gas-phase electron-impact dissociative ionization MnCl(CO)2 + e⁻ → CO⁺ + MnCl(CO) + 2e⁻ by CCSD(T)//ωB97X-D3(BJ) (remark: not checked against measurements; spin-contaminated) -> minimum energy thermochemically required for the reaction at 0 K 14.63 eV
gas-phase electron-impact dissociative ionization SnOI + e⁻ → O⁺ + SnI + 2e⁻ by CCSD(T)//ωB97X-D3(BJ) (remark: not checked against measurements) -> minimum energy thermochemically required for the reaction at 0 K 16.82 eV
gas-phase dissociative ionization e⁻ + NiPr2 → NiPr + iPr⁺ + 2 e⁻, parent molecule: diisopropylaminyl radical by r2SCAN-D4//ωB97X-D3(BJ) (remark: not checked against measurements) -> minimum energy thermochemically required for the reaction at 0 K 10.27 eV
the gas-phase dissociative electron attachment e⁻ + CoO(OH)2 → CoO(OH)⁻ + OH by r2SCAN-D4//ωB97X-D3(BJ) (remark: not checked against measurements) -> minimum energy thermochemically required for the reaction at 0 K 0.65 eV
the gas-phase ion-pair formation e⁻ + SiHClI2 → SiHClI⁺ + I⁻ + e⁻ by CCSD(T)//ωB97X-D3(BJ) (remark: not checked against measurements) -> minimum energy thermochemically required for the reaction at 0 K 7.59 eV
the gas-phase dissociative ionization e⁻ + MoOBr4 → MoBr4 + O⁺ + 2 e⁻ by PBE0-D3(BJ)//ωB97X-D3(BJ) (remark: not checked against measurements) -> minimum energy thermochemically required for the reaction at 0 K 18.20 eV
gas-phase dissociative electron attachment e⁻ + SMe → CH3 + S⁻, parent molecule: methanethiyl radical by CCSD(T)//ωB97X-D3(BJ) (remark: not checked against measurements) -> minimum energy thermochemically required for the reaction at 0 K 0.99 eV
electron-impact cracking of SbF2Cl gas to SbFCl⁺ + F + 2e⁻ by B2GP-PLYP-D3(BJ)//ωB97X-D3(BJ) (remark: not checked against measurements) -> minimum energy thermochemically required for the reaction at 0 K 13.19 eV
gas-phase electron-impact dissociative ionization GaF2(OH) + e⁻ → OH⁺ + GaF2 + 2e⁻ by CCSD(T)//ωB97X-D3(BJ) (remark: not checked against measurements) -> minimum energy thermochemically required for the reaction at 0 K 17.28 eV
gas-phase ion-pair formation e⁻ + BH(OMe) → BH⁻ + OCH3⁺ (rearranged) + e⁻ by B2GP-PLYP-D3(BJ)//ωB97X-D3(BJ) (remark: not checked against measurements) -> minimum energy thermochemically required for the reaction at 0 K 12.23 eV
gas-phase dissociative ionization e⁻ + GaH3(PMe3) → GaH3⁺ (as loosely held pieces) + PMe3 + 2 e⁻ by ωB97M-V//ωB97X-D3(BJ) (remark: not checked against measurements) -> minimum energy thermochemically required for the reaction at 0 K 11.20 eV
the gas-phase dissociative electron attachment e⁻ + ZrO → Zr⁻ + O by PBE0-D3(BJ)//ωB97X-D3(BJ) (remark: not checked against measurements; a ground state's spin is unsure; an atom's spin-orbit lowering may be too small) -> minimum energy thermochemically required for the reaction at 0 K 7.15 eV